Calculations on Ni_{Rh} (next to 8 Hf and 6 Rh) in Hf4MnRh3 (P4/mmm, tetragonal) (1 out of 12) with DFT (PBEsol) yield an a-axis lattice constant of 3.197 Å, a cell length c of 12.78 Å, an average of the 14 shortest interatomic distances from the doping site of 2.950 Å and a relative change in volume per atom of -0.541 %.